Calculated properties

Task: estimate the r2SCAN+rVV10 result for Tl2PbPuSe4 (space group P2/m).
Answer: largest spin moment within a sphere 4.36 μB

Task: estimate the r²SCAN result for FeU2Se5 (space group C2/c).
Answer: largest spin moment within a sphere 3.43 μB, mean spin splitting in the top 1 eV of filled states 0.038 eV, mean spin splitting in the bottom 1 eV of empty states 0.028 eV and best other order less best altermagnet 3.0 meV per magnetic atom

Task: estimate the r²SCAN result for MoFeP2 (space group P63/mmc).
Answer: largest spin moment within a sphere 1.81 μB, mean spin splitting in the top 1 eV of filled states 0.028 eV, mean spin splitting in the bottom 1 eV of empty states 0.040 eV, largest spin polarisation of a current 0.0 % and best other order less best altermagnet 4.5 meV per magnetic atom

Q: What does r²SCAN give for Sc2ZrSi2 (space group P4/mbm)?
A: The largest spin moment within a sphere is 0.27 μB, the mean spin splitting in the top 1 eV of filled states is 0.014 eV, the mean spin splitting in the bottom 1 eV of empty states is 0.037 eV, the largest spin polarisation of a current is 0.0 % and the best other order less best altermagnet is 3.3 meV per magnetic atom.

Q: What does r²SCAN give for RbFeNbSe3 (space group P21/m)?
A: The largest spin moment within a sphere is 2.91 μB.

Task: estimate the r²SCAN result for MgCrRh6 (space group P4/mmm).
Answer: largest spin moment within a sphere 2.57 μB

Q: What does r²SCAN give for Sc3Co2Sn4 (space group C2/m)?
A: The largest spin moment within a sphere is 1.37 μB.

Q: What does r2SCAN+rVV10 give for La2CoS (space group Cmcm)?
A: The largest spin moment within a sphere is 1.62 μB.

Task: estimate the r²SCAN result for Y2MnO2Se2 (space group C2/m).
Answer: largest spin moment within a sphere 3.91 μB

Task: estimate the r2SCAN+U result for Cu2NiO3 (space group Pmmn).
Answer: largest spin moment within a sphere 1.66 μB and best other order less best altermagnet -102 meV per magnetic atom

Q: What does r²SCAN give for VCr3Ir4 (space group I4/mmm)?
A: The largest spin moment within a sphere is 2.73 μB.

Task: estimate the r²SCAN result for Y2TiAl3 (space group R-3m).
Answer: largest spin moment within a sphere 0.69 μB

Q: What does r2SCAN+rVV10 give for Ni(O2)2F2 (space group Pca21)?
A: The largest spin moment within a sphere is 1.39 μB and the best other order less best altermagnet is -6.1 meV per magnetic atom.

Q: What does r²SCAN give for CeNi2Al5 (space group Immm)?
A: The largest spin moment within a sphere is 0.90 μB.

Task: estimate the r2SCAN+rVV10 result for Cs3Bi3USe8 (space group R-3m).
Answer: largest spin moment within a sphere 2.01 μB

Q: What does r²SCAN give for La4FeIn (space group Immm)?
A: The largest spin moment within a sphere is 2.22 μB.